According to r²SCAN+rVV10, CH3NdO7S in #78 has an ab-plane hole mass of 6.0 mₑ and a hole mass parallel to the c-axis of 2.5 mₑ.

According to r2SCAN, Er2TbLi3Se6 in #12 has a hole effective mass perpendicular to the ab plane of 0.36 mₑ, a hole effective mass along a of 1.8 mₑ and a hole effective mass along [010] of 1.8 mₑ.